DFT results

Compound  Case  Method  Remark  Activation energy from the adsorbed reactant [eV]
reaction TaBr* → Ta* + Br* on Si-terminated TaSi₂(101̄2) precovered with 3.9 Cl per nm²  simulation cell of 1.53 nm² in the surface plane  r²SCAN+rVV10//rev-vdW-DF2  the same calculation in rev-vdW-DF2 missed its lab check on clean surfaces' barriers; the layer rearranges into a higher form than its reference, and a lower one may exist; only an estimate, as no saddle converged  2.14